Computed values

| compound | space group | system | functional | remark | result |
|---|---|---|---|---|---|
| Mg3O4Zn | C2/m | (001)-plane biaxial strain: -1.2% | PBEsol | - | longest Zn–X distance (X = first-shell neighbor) 2.152 Å; strain along the (001) plane normal 0.816 % |
| Co3ZnSi5 | P3m1 | +3.6% biaxial strain in the (0001) plane | PBE | doubtful | longest Zn–X distance (X = first-shell neighbor) 2.777 Å |
| MgO4Zn3 | Cm | under an applied pressure of 5 GPa | PBEsol | - | longest Zn–X distance (X = first-shell neighbor) 1.972 Å; ΔV/V -3.291 % |
| Cd2MgO5Zn2 | C2/m | -1.5% uniaxial strain parallel to [100] | PBE | - | longest Zn–X distance (X = first-shell neighbor) 2.329 Å; avg. transverse strain εT 0.547 % |